Computed values

LDA predicts that AlIn2P3 (P6_322) has a calculated bandgap of 0.00 eV. vdW-DF2 gives ordered CdS0.75Te0.25 (P-4m2) (remark: doubtful: the gap is so narrow that the bands may be crossed or inverted) a calculated bandgap of 0.06 eV. PBEsol+D3(BJ) gives RbKCaH4 (I4mm) (+5.4% shear strain between [001] and [100]) a calculated bandgap of 3.03 eV. HSEsol+SOC gives F4Hf (Fdd2) a calculated bandgap of 8.91 eV. HISS+SOC gives OsP4 (C222_1) a calculated bandgap of 1.74 eV. As measured, OsP4 (r, CdP4 type, P21/c) has a band gap of 0.4 eV (powder, 300 to 500 K, thermal gap, twice the resistivity activation energy, resistivity vs temperature). HSE06 gives Cu5F8La (I-4m2) a calculated bandgap of 3.07 eV. vdW-DF3-opt2 predicts that O4W2Zn (Fd-3m) (-0.75% (111) biaxial strain) has a calculated bandgap of 0.00 eV. PBEsol+DMFT gives Mn7Pd (Fm-3m) (-1% (001) biaxial strain) a calculated bandgap of 0.00 eV. OFR2 gives Ta4AuC2P (P-6m2) a calculated bandgap of 0.00 eV. TASK predicts that B3As2Sb (Imm2) has a calculated bandgap of 1.17 eV. HSE12s gives Ta3Sn (Pm-3n) (-3.6% biaxial strain in the (001) plane, other dimensions held) a calculated bandgap of 0.00 eV. Measurements on unstrained Ta3Sn (A15, Pm-3n) find a band gap of 0 eV (a metal, no gap). PBEsol gives K2O4RbRe (I-4) (-1.6% (001) biaxial strain) a calculated bandgap of 2.00 eV. PBEsol gives S2SnSr (P4/mmm) (at the lattice parameters of CaSnS2) a calculated bandgap of 0.00 eV. r2SCAN gives ordered Sn0.125Ge0.125Si0.75 (Pmm2) (+3% shear deformation between [010] and [001]) a calculated bandgap of 0.39 eV. PBE0 gives H6HgRuSr (R3m) a calculated bandgap of 4.00 eV. HSE06 predicts that AsGa3PSb (C222_1) has a calculated bandgap of 1.33 eV.